We ran r²SCAN+U on MnAlO5P [P21/c, #14] and found that its mean Bader effective charge QB of Mn is 1.59 e, its mean Bader effective charge QB of Al is 2.58 e, its mean Bader effective charge QB of P is 3.91 e and its mean Bader effective charge QB of O is -1.62 e.